Calculated properties

Crystal & Symmetry & Case & Theory & Remark & Total spin population on the Si atoms [electrons] & Total spin population on the W atoms [electrons] \\
\hline
diamond cubic Si & Fd-3m & interstitial W, charge +1, spin 1/2, about C3v symmetry & r2SCAN on HSE06 geometries & sensitive to the k-mesh & 0.71 & 0.29 \\